{"formula": "CO adsorbed on Al-terminated Al3Ta(110)", "xc": "optB88-vdW//rev-vdW-DF2", "remark": "the same calculation in rev-vdW-DF2 missed its lab check on binding energies", "harmonic ΔG_ads at 200 °C, 10 Pa [eV]": 0.25, "harmonic ΔG_ads at 300 °C, 10 Pa [eV]": 0.48, "harmonic ΔG_ads at 400 °C, 10 Pa [eV]": 0.71}